Computed values

At the r2SCAN+rVV10 level, polar orthorhombic (Pca21) ZrO2 with Ce on 12.5% of the cation sites ((111) film, equibiaxial strain +2%, one SQS realization, cell contents Zr28Ce4O64) shows a Born effective charge Z* of Ce (average) of 5.53 e, a Born effective charge Z* of Zr (average) of 5.43 e and a Born effective charge Z* of O (average) of -2.72 e.
According to DFT (PBEsol), amorphous Al2Lu (melt-quenched) (remark: a learned potential made the glass) has a closest Lu···Lu contact of 3.09 Å, a shortest Lu–Al nearest-neighbor distance of 2.75 Å and a closest Al···Al contact of 2.49 Å.
According to B2GP-PLYP-D3(BJ)//ωB97X-D3(BJ), gaseous Ti(NMe2)2(OH) (name: bis(dimethylamido)(hydroxo)titanium) (remark: not checked against measurements; a ground state's spin is unsure) has an adiabatic electron affinity EA_ad of -0.16 eV and a vertical detachment energy of the anion of 0.12 eV.
According to optB88-vdW//r2SCAN+rVV10, the reaction Ru(PhEt)(Et-chd) → Ru(PhEt)* + Et-chd* (Ru(PhEt)(Et-chd) = (1-ethyl-1,4-cyclohexadiene)(ethylbenzene)ruthenium) at a full inhibitor layer of aniline (bound by aniline → C6H6N* + ½ H2; 1.9 per nm²), less one molecule per cell, on bare (0001) face of ruthenium (1.57 nm² supercell) (remark: not checked against measurements; from a constrained structure, not a true saddle) has an E_TS − E(separated reactants) of -0.64 eV, an activation energy E_a referenced to the adsorbed state of 1.95 eV and an inhibitor-induced shift in transition-state energy (inhibited minus uninhibited surface, each at its best site) of 1.18 eV.
At the r2SCAN + T-matrix and Boltzmann transport level, a substitutional Na impurity at the Si site in 4H-silicon carbide (P6_3mc) (4H polytype, quasicubic silicon site, -3 charge state, defect density 1 × 10²⁰ cm⁻³, without phonon-electron scattering) (remark: this method missed its lab check on dopants that give free carriers; the defect's scattering is probably a little low) shows a mean phonon-defect scattering rate τ⁻¹ at 2 THz from the force-constant perturbation V_K alone of 0.25 ns⁻¹, a mean phonon-defect scattering rate τ⁻¹ at 3 THz from the force-constant perturbation V_K alone of 1.4 ns⁻¹, a mean phonon-defect scattering rate τ⁻¹ at 4 THz from the force-constant perturbation V_K alone of 6.9 ns⁻¹, a mean phonon-defect scattering rate τ⁻¹ at 6 THz from the force-constant perturbation V_K alone of 310 ns⁻¹, a mean phonon-defect scattering rate τ⁻¹ at 8 THz from the force-constant perturbation V_K alone of 100 ns⁻¹ and a mean phonon-defect scattering rate τ⁻¹ at 12 THz from the force-constant perturbation V_K alone of 110 ns⁻¹.
According to r2SCAN meta-GGA, an O atom (neighbours Zn at 1.92 Å (which has 4 O), Zn at 1.96 Å (4 O), Zn at 1.97 Å (4 O), Zn at 2.03 Å (4 O)) in amorphous In-Ga-Zn oxide (In:Ga:Zn = 1:1:4) (defect-free, quenched sample 4) (remark: not checked against measurements; a learned potential made the glass) has an initial-state O 1s core-level shift (CLS) from the mean O binding energy in the defect-free film of -0.41 eV.
According to r2SCAN+rVV10, the etch step (*O)3Si(OCH3) + HCl(g) → (*O)2SiCl(OCH3) + *OH (HCl breaking the Si-O back bond) on α-cristobalite SiO2(101) with 4.9 single silanols per nm² (1.63 nm² cell) has a new Si-Cl bond length in the product of 2.07 Å and a new O-H bond length in the product of 0.96 Å.
According to B3LYP-D4/C-PCM, the first intermediate of the wet-etch step in which aqueous H3PO4 breaks the Si-N bond of the silicon nitride cluster Si(NHSiH3)F2-NHSiH3 (3 further explicit waters, etchant at 1 mol/L, associative path; at this point: adduct) has an internuclear distance of the scissile Si–N bond to the leaving group of 1.717 Å, a Si–O bond distance (new bond) of 1.719 Å and an angle θ between the newly formed bond and the bond to the leaving group (LG) of 117 deg.
At the ωB97M-V/C-PCM//B3LYP-D4 level, the aqueous cleavage of the Si-O bond of SiF3-OSi(NH2)3 (a cluster model of silicon oxynitride) by F⁻ (3 further explicit waters, etchant at 1 mol/L, associative path) (remark: this method missed its lab check; the change with temperature is unreliable) shows a log10 of the pseudo-first-order Eyring rate constant per bond in s⁻¹ at 80 °C and 1 mol/L etchant of 4.8.
According to HSE06 on r2SCAN+rVV10 geometries, a slab model of the monoclinic HfO2 (011) surface (P21/c, free-standing, 4 cation layers) (uncovered surfaces) (remark: not checked against measurements) has a specific surface energy (mean of both faces) of 1.54 J/m^2, a total energy relative to the bulk m-phase (P21/c) of 893.4 meV per cation and a size of the vacuum-level shift from one face to the other of 0.00 eV.
According to HSE06 on r2SCAN geometries, a Ga atom (bonded to 5 O; to 4 O without the defect; 2.47 Å from the defect) at interstitial H (charge +1; as a hydroxyl; nearest metals Ga at 2.3 Å, Ga at 2.4 Å, Ga at 2.5 Å, Ga at 2.5 Å and Ga at 3.1 Å) in amorphous gallium-zinc oxide (5:1 Ga:Zn) (remark: such values missed their lab check; a learned potential made the glass) has a C_Q(⁷¹Ga) of 23.8 MHz.
At the r2SCAN+rVV10//rev-vdW-DF2 level, the reaction Ru3(CO)12(g) → 3 Ru(s) + 6 C(s) + 6 CO2(g) (remark: this method missed its lab check, putting depositions too far uphill) shows an E_elec(products) − E_elec(reactants) of -5.62 eV, a thermodynamic driving force as ΔG of reaction at 200 °C, each gas at 1 bar of -7.99 eV, a thermodynamic driving force as ΔG of reaction at 300 °C, each gas at 1 bar of -8.47 eV and a thermodynamic driving force as ΔG of reaction at 400 °C, each gas at 1 bar of -8.94 eV.
At the transition-state theory on rev-vdW-DF2//r2SCAN+rVV10 level, the reaction C6H5S* + H2 → PhSH + H* at a full inhibitor layer of benzenethiol (bound by PhSH + NH2* → C6H5S* + NH3; 3.4 per nm²) on non-crystalline Si3N4 with 4.3 surface NH2 and 4.3 surface NH per square nanometer (cell footprint 1.16 nm², gas pressure set to 10 Pa) (remark: r2SCAN+rVV10 missed its lab check on layers' densities and losses; its edge-sharing tetrahedra may be unusually reactive; one patch of a glass that a learned potential made; the loss may only thin the layer; the slab has a lower form) shows a log10 of the net rate per site in s⁻¹ at 150 °C, ignoring competing reactions of -22.0, a log10 of the net rate per site in s⁻¹ at 250 °C, ignoring competing reactions of -17.2, a log10 of the net rate per site in s⁻¹ at 350 °C, ignoring competing reactions of -14.0 and a log10 of the net rate per site in s⁻¹ at 450 °C, ignoring competing reactions of -11.7.
At the harmonic transition-state theory on rev-vdW-DF2 level, the reaction IrCp(CO)2* + O* → IrCp(CO)* + CO2* on Ir(211) (remark: this method missed its lab check on barriers; a lower path, on which other bonds change too, may exist; only an estimate, as no saddle converged) shows a log10 of the reverse rate constant in s⁻¹ at 300 °C, per site at unit coverages of 0.4.
According to ωB97X-D3(BJ), the transition state of the gas-phase reaction Si(CH3)3(NHSi(CH3)3) + Si(CH3)(OSiH3)3 → Si(CH3)4 + Si(CH3)3(NHSi(OSiH3)3) (singlet path; second reactant: a molecular model of a methyl; surface modeled: a low-k organosilicate) has an imaginary frequency ν‡ (absolute value) of 278 1/cm and a sum of Hirshfeld charges on the atoms of the first reactant of 0.16 e.
At the r2SCAN meta-GGA level, interstitial Si in zinc-blende SiGe (F-43m) (an ordered alloy, net spin 1 μB at charge +1 and 0 μB at charge 0) (remark: one charge is never the lowest (negative U); one vibration describes it poorly; the carrier changes its orbital on the way; one charge would lose its carrier to a band; from an extrapolated curve; such barriers missed their lab check, and real ones can be far lower) shows a Marcus activation energy for electron capture by the defect in charge state +1 of 0.16 eV and a Marcus barrier for hole capture in charge state 0 of 0.10 eV.
At the r2SCAN+rVV10 level, a freestanding ZrO2 membrane with (110) faces and 3 cation layers, derived from the tetragonal P42/nmc polymorph (hkl relative to a 3.6 Å × 3.6 Å × 5.2 Å cell, unpassivated) (remark: not checked against measurements; the film left that phase as it relaxed, and what it became depends on the search; the k-mesh can miss a band edge) shows a mean IE of the two faces of 7.50 eV, an EA (average of both surfaces) of 3.33 eV and a calculated band gap (counting any surface states) of 4.17 eV.
At the HSE06-D3(BJ)//r2SCAN+rVV10 level, the reaction SiH4(g) → SiH3* + H* (dissociative adsorption; SiH3 goes to the N atom and H to the In atom) at two bonded surface atoms (bare In and bare N) on clean InN(10-10) (1.61 nm² cell) (remark: not checked against measurements) shows an adsorption energy before reaction, E(adsorbed) − E(separated) of -0.56 eV and an overall reaction energy, from the separated reactants to the product of -2.79 eV.
At the scalar-relativistic Hartree-Fock level, the As–Ru pair (neutral atoms, isolated) (state: lowest found, energy reference: free atoms) (remark: not checked against measurements) shows a pair potential V(r) at r = 1.3 Å of 43.66 eV, a pair potential V(r) at r = 1.4 Å of 27.89 eV, a pair potential V(r) at r = 1.5 Å of 17.82 eV, a pair potential V(r) at r = 1.6 Å of 11.29 eV, a pair potential V(r) at r = 1.8 Å of 4.423 eV and a pair potential V(r) at r = 2 Å of 1.472 eV.
At the r2SCAN+rVV10 with spin–orbit coupling level, the tungsten adatom defect on an unsupported 2H-WSe2 monolayer with 2% in-plane biaxial tensile strain (remark: the same atoms are lower as another defect; such values missed their lab check) shows a trap level E_t − E_v (+1/0) of -0.02 eV, a trap depth E_c − E_t (+1/0) of 1.19 eV, a charge-state transition energy E(+1/0) on the absolute vacuum scale of -5.19 eV, a trap level E_t − E_v (0/-1) of 1.06 eV, a trap depth E_c − E_t (0/-1) of 0.10 eV and a charge-state transition energy E(0/-1) on the absolute vacuum scale of -4.11 eV.
At the r2SCAN meta-GGA level, β-Ga2O3 (C2/m) with Ge on 8.33% of the Ga sites (3.2×10²¹ cm⁻³) (periodic array of neutral dopants, site beside 4 O, at the undoped r2SCAN lattice, site symmetry m, no spin-orbit coupling) (remark: the same calculation in HSE06 missed its lab check; another form is close in energy, and other methods may prefer it; the Fermi level is uncertain) shows a Fermi level position above the VBM of 4.518 eV and a doping-induced increase in optical bandgap of 1.567 eV.
At the r2SCAN-D4//PBE0-D3(BJ) level, the gas-phase reaction WCl(OiPr)5 → W(OiPr)5 + Cl shows a BDE at 298 K of 372.4 kJ/mol.
According to BEEF-vdW on rev-vdW-DF2 geometries, an ordered monolayer of the thiol C2H6S (R-SH → RS* + H*, R = ethyl, H* on a surface anion) on bare anatase TiO2(101) (3.45 molecules per nm², 2 per cell) (remark: this kind of calculation missed its lab check; such changes were mostly too negative; protons moved, so the layer isn't quite the equation's product) has a vacuum level shift ΔE_vac on coating, excluding band bending of -1.54 eV.
At the optB88-vdW//r2SCAN+rVV10 level, the reaction O-H* + Ru(dmpd)2 → O-Ru(dmpd)* + Hdmpd (Ru(dmpd)2 = bis(2,4-dimethylpentadienyl)ruthenium) on amorphous WO3, OH coverage 4.1 nm⁻² (native WOx model) (1.46 nm² supercell) (remark: not checked against measurements; one patch of a glass that a learned potential made) shows a reaction energy from the separated reactants to the adsorbed products of -1.56 eV, a ΔE, separated reactants → separated products of -0.42 eV and a desorption energy of the gaseous by-product of 1.14 eV.